Q: What does r²SCAN ΔSCF give for an In atom (neighbours O at 2.06, 2.12, 2.15, 2.29, 2.31 and 2.45 Å; nearest metal Zn at 2.93 Å; 3.43 Å from the defect) at interstitial H (charge +1; as a hydroxyl; nearest metals Zn at 2.5 Å, Ga at 2.6 Å, In at 2.6 Å, Zn at 2.9 Å and In at 3.1 Å) in amorphous InGaZnO4 (cooled at 270 K/ps) (remark: not checked against measurements; a learned potential made the glass; without the cell's charged background, about 0.2 eV higher per unit of positive charge)?
A: The In 3d BE shift vs. mean In BE of the defect-free film is -0.03 eV.

Q: What does r²SCAN ΔSCF give for an In atom (with a share of the trapped electrons; neighbours O at 2.15, 2.20, 2.26, 2.37 and 2.51 Å; nearest metal Ga at 2.81 Å; 1.71 Å from the defect) at an O vacancy holding one H (charge -1; as H on metal; the missing O was bonded to 3 In and 1 Zn; nearest metals Ga at 1.7 Å, In at 1.7 Å, In at 2.5 Å, In at 2.9 Å and Zn at 3.2 Å) in amorphous In-Ga-Zn-O (In:Ga:Zn = 4:1:1) (remark: not checked against measurements; a learned potential made the glass; metals trap two of the electrons, and in HSE06 such forms are almost never as stable as charge +1; without the cell's charged background, about 0.2 eV higher per unit of positive charge)?
A: The In 3d BE shift vs. mean In BE of the defect-free film is -0.31 eV.

Q: What does HSE06 ΔSCF on r²SCAN geometries give for the point defect Hg<sub>In</sub> in cubic In<sub>2</sub>O<sub>3</sub> (charge -1, on the In site with 6 O at 2.13 to 2.23 Å, atom: In with 6 O at 2.12 to 2.21 Å, 3.4 Å from the defect) (remark: such values missed their lab check, which had only other elements)?
A: The In 3d BE shift referenced to the same crystallographic site in the pristine host is -0.45 eV and the In 3d core-level shift with respect to the site-averaged pristine bulk value is -0.49 eV.

Task: estimate the HSE06 ΔSCF on r²SCAN geometries result for an In atom (neighbours O at 2.06, 2.12, 2.17, 2.20 and 2.25 Å; nearest metal Zn at 3.04 Å; 2.66 Å from the defect) at interstitial H (charge +1; as a hydroxyl; nearest metals Zn at 2.4 Å, In at 2.7 Å, In at 2.7 Å, In at 2.7 Å and Ga at 3.4 Å) in amorphous In-Ga-Zn-O (In:Ga:Zn = 3:1:2) (remark: not checked against measurements; a learned potential made the glass; without the cell's charged background, about 0.2 eV higher per unit of positive charge).
Answer: In 3d BE shift vs. mean In BE of the defect-free film -0.03 eV